{"compound": "hydrogenated amorphous silicon carbonitride (a-SiCN:H, 39 at.% H, Si36N22C28H54 cell)", "system": "reaction Si-CH3 + CH3OH → Si-OCH3 + CH4 of one molecule with one Si-CH3 bond, min. found across such bonds", "method": "PBE0-D3(BJ) on r2SCAN+rVV10 geometries", "remark": "the same calculation in r2SCAN+rVV10 missed its lab check on reaction energies; the glass is a bond-switching model", "overall reaction energy from the separated molecule and glass to the reacted glass and gaseous by-product (negative if exothermic) [eV]": -1.43}
{"compound": "surface dissociation step AlBr2* + * → AlBr* + Br* on Al/Sc-terminated Al3Sc(111)", "method": "RPBE//rev-vdW-DF2", "remark": "this method puts whole depositions too far uphill", "ΔE of reaction with adsorbates at infinite separation [eV]": -0.18}
{"compound": "formation of SiH2* and H* from adsorbed SiH3 on (010)-oriented ScSi with Sc/Si surface termination (Miller indices for c < a < b)", "method": "r2SCAN+rVV10//rev-vdW-DF2", "remark": "not checked against measurements; the program warned about an electronic state", "ΔE of reaction with adsorbates at infinite separation [eV]": -0.18}
{"compound": "H transfer from adsorbed N2H4 to adsorbed acac, giving Hacac* + NH2NH*, on Mo(111)", "system": "Hacac: acetylacetone (enol), acac: acetylacetonate", "method": "RPBE//rev-vdW-DF2", "remark": "not checked against measurements", "ΔE of reaction with adsorbates at infinite separation [eV]": 0.01}
{"compound": "bare Ru(0001)", "system": "reaction [I]* + Hf(NMe2)4 → NMe2* + [I]Hf(NMe2)3 (Hf(NMe2)4 = tetrakis(dimethylamido)hafnium) at a full inhibitor layer of iodoethane (bound by EtI → C2H4* + I* + ½ H2; 2.5 per nm²), 1.57 nm² cell", "method": "rev-vdW-DF2//r2SCAN+rVV10", "remark": "not checked against measurements", "ΔE, separated reactants → adsorbed products [eV]": 0.53, "overall energy change of reaction from isolated reactants to isolated products [eV]": 1.53}
{"compound": "methylated a-SiO2 (SiOCH model) with 2.8 Si-CH3 and 1.4 OH per nm²", "system": "reaction O-[C3H9Si]* + Ru(EtCp)(NC4H4) → O-Ru(NC4H4)* + [C3H9Si]EtCp (Ru(EtCp)(NC4H4) = (ethylcyclopentadienyl)(pyrrolyl)ruthenium) at a full inhibitor layer of (dimethylamino)trimethylsilane (bound by SiMe3(NMe2) + H* → SiC3H9* + C2H7N; 0.7 per nm²), 1.45 nm² supercell", "method": "ωB97M-V//r2SCAN+rVV10", "remark": "not checked against measurements; one patch of a glass that a learned potential made; the slab may have a lower form", "ΔE, separated reactants → adsorbed products [eV]": 2.36, "overall energy change of reaction from isolated reactants to isolated products [eV]": 3.73}
{"compound": "β-Si3N4(0001) with 6.0 NH2 and 6.0 NH per nm²", "system": "reaction N-H* + B2H6 → N-B2H5* + H2 (first ligand exchange), 1.50 nm² cell", "method": "RPBE//r2SCAN+rVV10", "remark": "not checked against measurements; other bonds change too", "reaction energy after desorption of the gaseous product, relative to the separated reactants [eV]": -0.30, "reaction energy ΔE, separated reactants → adsorbed products (before desorption) [eV]": -0.29, "product desorption energy [eV]": -0.01}
{"compound": "the reaction Ta(CH3CH(CH2)CH3)Br4* → TaBr4* + CH3CH(CH2)CH3* on Al-terminated Al3Ta(110)", "method": "optB88-vdW//rev-vdW-DF2", "remark": "this method puts whole depositions too far uphill", "ΔE of reaction with adsorbates at infinite separation [eV]": -1.16}
{"compound": "Ni(CH2CHCH2)2* dissociation to Ni(CH2CHCH2)(CH2CHCH)* + H* at the (111) surface of nickel", "method": "r2SCAN+rVV10//rev-vdW-DF2", "remark": "this method puts whole depositions too far uphill", "ΔE of reaction with adsorbates at infinite separation [eV]": -0.52}
{"compound": "Ir(hfac)(CO)* dissociation to Ir(CO)* + hfac* on the (211) facet of iridium", "system": "hfac: hexafluoroacetylacetonate", "method": "r2SCAN+rVV10//rev-vdW-DF2", "remark": "this method puts whole depositions too far uphill", "ΔE of reaction with adsorbates at infinite separation [eV]": -0.33}
{"compound": "hydroxylated monoclinic ZrO2(-111) with 4.5 bridging OH nm⁻²", "system": "reaction C4H9O2* + H2O → C4H10O2 + OH* at a full inhibitor layer of butanal (bound by butanal + H* → C4H9O*; 3.0 per nm²), 1.33 nm² supercell", "method": "HSE06-D3(BJ)//r2SCAN+rVV10", "remark": "r2SCAN+rVV10 missed its lab check on layers' densities and losses", "ΔE, separated reactants → adsorbed products [eV]": -0.13, "overall energy change of reaction from isolated reactants to isolated products [eV]": 1.41, "ΔE, separated reactants → separated products, annealed surface [eV]": 1.24, "by-product desorption energy [eV]": 1.54}
{"compound": "YF3 (010) surface", "system": "ligand transfer F* + Hhfac → hfac* + HF, which hands hfac to a top Y atom (originally bonded to 8 F), 1.66 nm² surface cell", "method": "r2SCAN+rVV10", "remark": "not checked against measurements; the product has a lower form", "ΔEr from isolated reactants to desorbed products [eV]": 0.16, "E_des of the gaseous product [eV]": 0.86}
{"compound": "amorphous-phase AlN", "system": "reaction Al-N + NH3 → Al-NH2 + H-N of one molecule with one Al-N bond, one representative scissile bond (1.84 Å), attacked Al centre bound to 4 N, leaving-group N bound to 4 Al at 85°, 126° and 129° to the scissile bond", "method": "r2SCAN+rVV10", "remark": "this method missed its lab check on reaction energies; a learned potential made the glass; other bonds change too; the search is unsure in glasses with a metal; the attacked bond doesn't fully break; includes a lasting rearrangement of the glass", "reaction energy ΔE referenced to the isolated molecule and the bare glass, negative if favorable [eV]": 1.93}
{"compound": "surface dissociation step CH2CC* + * → CHCC* + H* on Al/Rh-terminated RhAl(110)", "method": "rev-vdW-DF2", "remark": "not checked against measurements", "ΔE of reaction with adsorbates at infinite separation [eV]": 0.36}
{"compound": "Si(100)-(2×1), with one F on each dimer atom", "system": "etch step F2(g) → F (on a further Si and a further Si) + F (on a further Si), with the surface's Si-Si parted (the first reaction of F2 near the Si-Si back bond of (*Si)SiF3; once the site has reacted with 2 F2; Ge in place of one of the site's Si neighbours), 1.18 nm² cell", "method": "rev-vdW-DF2//r2SCAN+rVV10", "remark": "not checked against measurements; a ligand bridges two atoms, which the equation doesn't show", "energy change from the separated reactants to the product [eV]": -5.56}
{"compound": "the reaction Ti(N(CH3)2)Cp(NH)* → TiCp(NH)* + N(CH3)2* on N/Ti-terminated TiN(100)", "method": "r2SCAN+rVV10//rev-vdW-DF2", "remark": "this method puts whole depositions too far uphill", "ΔE of reaction with adsorbates at infinite separation [eV]": 1.20}